DFT results

When CdS (P63mc) is measured, the electron mass is 0.2 m_e (300 K). When CdS (wurtzite, P63mc) is measured, the hole mass is 0.8 m_e. DFT (r2SCAN) gives cadmium sulfide (CdS) (space group No. 223) a density-of-states mass of the electrons of 0.20 mₑ, an electron mass in the lightest direction of 0.21 mₑ, an electron mass in the heaviest direction of 0.21 mₑ, an electrons' distance to the next band at their edge of 2.06 eV, a density-of-states mass of the holes of 2.81 mₑ and a hole mass in the lightest direction of 0.78 mₑ.